First-principles data

amorphous In-Zn-O with In:Zn = 1:5, Zn atom (bonded to 4 O; 3.63 Å from the defect) at interstitial H (charge -1; as H on metal; nearest metals Zn at 1.6 Å, Zn at 1.7 Å, Zn at 2.4 Å, Zn at 2.5 Å and In at 3.1 Å); r2SCAN (remark: not checked against measurements; a learned potential made the glass; usually not the lowest form at this charge; without the cell's charged background, about 0.2 eV higher per unit of positive charge; with the core hole its sign may differ); Zn 1s binding energy shift in the initial-state approximation, relative to the Zn mean in the pristine film -0.27 eV; ΔE_B(Zn 1s, initial state) with respect to the same site in the defect-free cell -0.35 eV